DFT results

Sc₃MnO₆ (space group Cmc2₁, No. 36) was studied in r2SCAN, where its largest single-site spin moment (m_max) equals 3.620 Bohr magnetons.

Cs2CuCr3F12 (space group R-3m) was studied in r2SCAN, where its largest single-site spin moment (m_max) equals 2.970 Bohr magnetons.

FeSeO₄ (space group Cmcm, No. 63) was studied in HSE06 (remark: not the ground state), where its largest single-site spin moment (m_max) equals 1.871 Bohr magnetons.

Within PBE, Y₂CrB₂ (space group P4₂/mnm, No. 136) is found to have a largest single-site spin moment (m_max) of 0.150 Bohr magnetons.